Ca$_2$TlIO$_6$ in R3, no. 146 by HSE06 → electron effective mass 0.92 m_e
Al4TiO8 in C2/m by r2SCAN+rVV10 (remark: doubtful) → electron effective mass 2.00 m_e
Hg3Zn2Te5 in Imm2 by r2SCAN (remark: doubtful: the gap is so narrow that the bands may be inverted) → electron effective mass 0.03 m_e
Na$_2$Mg$_2$SbBi in P4mm, no. 99 by r2SCAN+rVV10 → electron effective mass 0.12 m_e
CuAlBr$_4$ in I$\bar{4}$, no. 82 by HSE06 → electron effective mass 0.35 m_e
SrCO$_3$ in R3m, no. 160 by HSE12s → electron effective mass 0.76 m_e
Rb$_3$AgBr$_2$ in I4/mmm, no. 139 by PBEsol → electron effective mass 0.44 m_e
Ba4TlIn3Sb4 in Cm by r2SCAN (remark: doubtful) → electron effective mass 0.45 m_e